AlEt3 adsorbed on fluorinated rutile SnO2(110), with 4.7 terminal F and 4.7 bridging F per nm², coverage 0.78 per nm², reacted: its Al on 2 F, rearranged, and in the adsorbate 1 Al-C bond opened and 1 C-C bond formed by r2SCAN+rVV10 (remark: electrons probably enter the slab's conduction band, so it's sensitive to the cell and method) -> shortest bond length between an Al atom of the adsorbate and an F atom of the surface 1.71 Å